Computed values

| Formula | Space group | Case | Method | Result |
|---|---|---|---|---|
| Sc2MnAgC | #123 | +1% uniaxial strain parallel to [001] | hybrid DFT (HSE06) | DOS within ~0.4 eV of E_F 0.426 states/eV per atom; maximum local spin moment 3.642 μB; strain energy E_s 0.957 meV/atom; longitudinal stress in uniaxial tension (+) or compression (−) 1.765 GPa |
| La6SnPbO4 | #65 | - | DFT (PBEsol) | DOS within ~0.4 eV of E_F 0.455 states/eV per atom; highest Γ-point phonon frequency of the simulation cell 370.4 cm⁻¹ |